Simulation summary

cubic diamond (carbon), N_C–Be_C pair, charge 0, spin 1/2, about Cs symmetry, nucleus: C with 4 C at 1.53 to 1.55 Å, 4.01 Å from the atom with the most spin, mean of 2 alike
functional: HSE06
isotropic ¹³C hyperfine coupling a: 7.32 MHz
axial ¹³C hyperfine coupling b (A∥ = a + 2b): 3.32 MHz
net spin on the atom (in its Voronoi cell): 0.022 electrons
net s spin on the atom (in its PAW sphere): 0.001 electrons
net p spin on the atom (in its PAW sphere): 0.015 electrons

4H-silicon carbide, Be_Si, 4H polytype, charge 0, spin 1, on the hexagonal site of Si, about Cs symmetry, nucleus: C with 4 Si at 1.88 to 1.90 Å, 3.01 Å from the atom with the most spin, mean of 2 alike
functional: HSE06
isotropic ¹³C hyperfine coupling a: 4.72 MHz
axial ¹³C hyperfine coupling b (A∥ = a + 2b): 2.61 MHz
net spin on the atom (in its Voronoi cell): 0.048 electrons
net s spin on the atom (in its PAW sphere): 0.002 electrons
net p spin on the atom (in its PAW sphere): 0.029 electrons